compound & space group & system & method & remark & mean density of states in a window of roughly ±0.2 eV centred on E$_{F}$ [states/eV per atom] \\
\hline
Nb$_{5}$Te$_{4}$ & No. 87 & (110) slab, t$_{film}$ = 7.3 Å & SOGGA & - & 0.562 \\
PdAu$_{2}$Al$_{6}$ & No. 71 & - & HSE06 hybrid DFT & - & 0.280 \\
PdAu$_{12}$In$_{6}$ & No. 148 & (0001) slab, t$_{film}$ = 8.0 Å & r2SCAN+SOC & doubtful & 0.282 \\
TaNbC$_{2}$ & No. 160 & - & N12 & - & 0.111 \\